PET-OMAD-S (machine-learned potential) gives Li1 Na1 Nb2 S4 (space group #164) a formation energy of -1.37 eV atom⁻¹.
PBEsol gives Hf1 Zn2 Zr1 (space group #99) a formation energy of -0.16 eV atom⁻¹.
MACE-MPA-0 (machine-learned potential) predicts that Sn1 Ta1 Zr2 (space group #63) has a formation energy of -0.25 eV atom⁻¹.
MACE-MPA-0 (machine-learned potential) gives Ag2 Bi1 Ga1 Se4 (space group #82) a formation energy of -0.33 eV atom⁻¹.
MACE-MPA-0 (machine-learned potential) gives La1 S6 Sb1 Sn1 (space group #149) a formation energy of -0.63 eV atom⁻¹.
PBEsol gives Sc6InGaN8 (space group R3m) a formation energy of -1.53 eV atom⁻¹.
PBEsol predicts that Ge4 Mn1 S2 Se3 (space group #160) (remark: not the ground state) has a formation energy of -0.26 eV atom⁻¹.
r2SCAN gives Ag3 Cu1 (space group #221) a formation energy of 0.09 eV atom⁻¹.